4H-SiC, Co at the Si position, at the h site of the Si sublattice in 4H, -1 charge state, total spin 2, near-Cs symmetry by DD-PBE0 on HSE06 geometries (remark: the ground state is unsure) => net spin on all the C atoms 1.02 electrons, net spin on all the Co atoms 2.71 electrons, net spin on all the Si atoms 0.27 electrons
β-Si3N4, C at the N position, q = 0, S = 1/2, 3-fold coordinated N site with a mean Si–N distance of 1.73 Å, approximate C_3h symmetry by r2SCAN on HSE06 geometries => net spin on all the C atoms 0.72 electrons, net spin on all the N atoms 0.23 electrons, net spin on all the Si atoms 0.05 electrons
diamond (C), substitutional Cl, spin-3/2 center with charge 0 and roughly C_2v symmetry by DD-PBE0 on HSE06 geometries (remark: the ground state is unsure) => net spin on all the C atoms 2.43 electrons, net spin on all the Cl atoms 0.57 electrons